Calculated properties

1. Zn2CoMn9N12 [P-3m1]: r2SCAN max. atomic moment 3.26 μ_B, μ_0M_s 0.58 T, spin polarization ratio at the Fermi energy (absolute value) 16 %, magnetic energy difference ΔE = E_other − EFM (lowest-energy other order) -89 meV per magnetic atom
2. Nb2Se9 [P-1]: HSE06 calculated Eg 1.5 eV
3. GdCr2SbO6 [Pc], gap: HSE06, wavelength: 589, thickness: 500: r²SCAN with independent particles and HSE06's gap polarization anisotropy of the absorption onset 0.07 eV, α(589 nm) 0.00 per μm, theoretical maximum solar cell efficiency for a film 500 nm thick 0.7 %, electronic contribution to the relative permittivity at the independent-particle level 5.44, V-number 21.2
4. MgZn3 [Pm-3m]: PBEsol shear elastic modulus 25 GPa, E-modulus 67 GPa
5. Pb2MoO4 [Pc]: r²SCAN+U mass density 8.15 g/cm3, energy relative to the most stable decomposition products 50 meV atom⁻¹
6. TlBiS4 [P4/nbm]: HSE06 calculated minimum direct energy gap 1.48 eV
7. Ta2Zn3Al14Ge [I4/mmm]: r²SCAN, for the best-conducting or the mean polarisation lowest plasmon energy (best-conducting or mean polarization) 16.80 eV
8. Pb4Bi3 [P63/m], (21-31) surface: r²SCAN+rVV10 vacuum work function 3.9 eV